Relaxed structures from a DFT study of a neutral B atom on In's site in clean InP(001)-2×4 with mixed dimers

They can include metastable forms and reference structures, such as a clean host or a free molecule. Learned potentials proposed many of the starting structures, and made any amorphous part.

A slab (BH24In81P82), relaxed in r2SCAN+rVV10 with the first 56 atoms held:
188
Lattice="16.6476 0 0 0 16.6476 0 0 0 27.5" pbc="T T F"
H 0.994 0 6
H 3.168 0 6
H 7.33 0 6
H 9.317 0 6
H 11.492 0 6
H 15.654 0 6
H 3.168 4.162 6
H 5.155 4.162 6
H 7.33 4.162 6
H 11.492 4.162 6
H 13.479 4.162 6
H 15.654 4.162 6
H 0.994 8.324 6
H 3.168 8.324 6
H 7.33 8.324 6
H 9.317 8.324 6
H 11.492 8.324 6
H 15.654 8.324 6
H 3.168 12.486 6
H 5.155 12.486 6
H 7.33 12.486 6
H 11.492 12.486 6
H 13.479 12.486 6
H 15.654 12.486 6
P 2.081 0 6.929
P 6.243 0 6.929
P 10.405 0 6.929
P 14.567 0 6.929
P 2.081 4.162 6.929
P 6.243 4.162 6.929
P 10.405 4.162 6.929
P 14.567 4.162 6.929
P 2.081 8.324 6.929
P 6.243 8.324 6.929
P 10.405 8.324 6.929
P 14.567 8.324 6.929
P 2.081 12.486 6.929
P 6.243 12.486 6.929
P 10.405 12.486 6.929
P 14.567 12.486 6.929
In 2.081 2.081 8.4
In 6.243 2.081 8.4
In 10.405 2.081 8.4
In 14.567 2.081 8.4
In 2.081 6.243 8.4
In 6.243 6.243 8.4
In 10.405 6.243 8.4
In 14.567 6.243 8.4
In 2.081 10.405 8.4
In 6.243 10.405 8.4
In 10.405 10.405 8.4
In 14.567 10.405 8.4
In 2.081 14.567 8.4
In 6.243 14.567 8.4
In 10.405 14.567 8.4
In 14.567 14.567 8.4
P 12.513 2.041 9.866
P 4.158 2.096 9.903
P 8.343 2.111 9.861
P 0.041 2.155 9.898
P 0.023 6.213 9.856
P 8.343 6.215 9.859
P 4.174 6.281 9.867
P 12.511 6.281 9.867
P 4.156 10.319 9.902
P 0.041 10.368 9.9
P 8.343 10.437 9.861
P 12.513 10.373 9.866
P 0.023 14.536 9.863
P 8.343 14.537 9.858
P 4.174 14.603 9.876
P 12.511 14.602 9.867
In 0.056 0.012 11.293
In 12.558 4.16 11.287
In 8.36 8.324 11.296
In 0.106 12.462 11.333
In 4.172 12.465 11.291
In 12.556 12.487 11.297
In 8.365 16.645 11.296
In 4.221 0.02 11.376
In 0.16 4.223 11.418
In 4.119 4.224 11.375
In 8.409 4.166 11.353
In 0.112 8.25 11.387
In 12.608 8.328 11.374
In 8.414 12.489 11.356
In 12.606 16.646 11.38
In 4.169 8.264 11.457
P 6.271 4.153 12.737
P 6.277 12.483 12.738
P 6.316 0.004 12.804
P 10.465 -0.001 12.757
P 2.107 0.054 12.818
P 10.502 4.151 12.776
P 14.655 4.156 12.759
P 6.31 8.34 12.806
P 10.465 8.339 12.754
P 14.679 8.331 12.842
P 2.136 12.419 12.834
P 10.501 12.486 12.784
P 14.655 12.494 12.768
P 14.683 16.634 12.841
P 2.116 7.951 13.05
P 2.133 4.526 13.054
In 6.319 2.102 14.238
In 10.462 2.071 14.233
In 6.149 6.225 14.197
In 10.494 6.248 14.2
In 14.819 6.212 14.247
In 6.315 10.435 14.246
In 10.458 10.408 14.241
In 6.29 14.544 14.222
In 10.495 14.571 14.227
In 14.688 2.102 14.258
In 2.092 2.21 14.257
B 2.13 6.231 14.251
In 2.095 10.274 14.269
In 14.686 10.441 14.269
In 14.692 14.535 14.293
In 2.09 14.556 14.273
P 3.829 6.231 15.409
P 0.456 6.225 15.515
P 8.325 6.223 15.565
P 12.645 6.218 15.623
P 8.393 14.544 15.642
P 4.202 2.104 15.653
P 8.394 2.119 15.703
P 12.574 2.094 15.656
P 4.202 10.426 15.669
P 8.389 10.449 15.714
P 12.569 10.437 15.667
P 4.2 14.541 15.684
P 12.579 14.542 15.697
P 0.069 2.089 15.809
P 0.069 10.417 15.818
P 0.074 14.547 15.859
In 4.135 4.222 17.049
In 4.094 8.265 16.98
In 8.368 8.275 17.045
In 12.616 8.317 17.043
In 4.177 0.013 17.077
In 12.614 0.013 17.091
In 8.382 4.24 17.141
In 12.55 4.164 17.125
In 8.392 16.627 17.083
In 0.159 4.226 17.213
In 0.151 8.249 17.174
In 4.231 12.471 17.177
In 8.397 12.538 17.198
In 12.535 12.473 17.188
In 0.071 0.015 17.325
In 0.077 12.463 17.376
P 6.224 8.185 18.394
P 10.493 8.226 18.441
P 6.268 4.246 18.542
P 6.284 16.573 18.486
P 10.503 16.578 18.498
P 10.45 4.244 18.618
P 14.64 4.145 18.702
P 14.654 8.334 18.674
P 6.329 12.524 18.67
P 10.451 12.549 18.697
P 2.203 0.061 18.789
P 14.594 0.061 18.794
P 2.203 4.132 18.8
P 2.189 8.351 18.76
P 2.213 12.427 18.846
P 14.575 12.423 18.832
In 13.604 6.252 19.701
In 3.25 6.257 19.784
In 3.237 14.586 19.78
In 13.559 14.582 19.781
In 10.295 2.049 19.912
In 3.448 2.093 19.912
In 6.438 2.055 19.897
In 13.37 2.127 19.897
In 6.427 10.27 19.9
In 10.289 10.305 19.913
In 13.367 10.317 19.896
In 3.44 10.35 19.917
In 6.07 6.258 20.197
In 10.798 6.285 20.227
In 6.049 14.605 20.254
In 10.744 14.631 20.287
In 8.422 7.401 21.233
In 8.38 15.827 21.27
P 8.365 1.726 21.563
P 8.357 9.932 21.551
